compound & space group & case & method & calculated band gap by G0W0 to which the spectrum is moved [eV] \\
\hline
La$_{3}$NS$_{3}$ & Pnma & gap: G0W0, wavelength: 589, thickness: 500 & G0W0@r2SCAN & 2.36 \\
LaTh$_{2}$PS$_{4}$ & Pna2$_{1}$ & gap: G0W0, wavelength: 589, thickness: 500 & G0W0@r2SCAN & 1.50 \\
In$_{4}$AsP$_{3}$ & I-42m & gap: G0W0, wavelength: 589, thickness: 500 & G0W0@r2SCAN & 1.10 \\
YTh$_{2}$SiN$_{5}$ & Pna2$_{1}$ & gap: G0W0, wavelength: 589, thickness: 500 & G0W0@r2SCAN & 2.98 \\
La$_{2}$SeS$_{2}$ & Pnma & gap: G0W0, wavelength: 589, thickness: 500 & G0W0@r2SCAN & 1.71 \\